DFT results

With rev-vdW-DF2+U, we obtain for B incorporated on the Si sublattice (B_Si) in SiWO5 (C2/c) (1 out of 4) a total spin magnetic moment of the cell of 0.994 μB and a maximum local spin moment of 0.091 μB.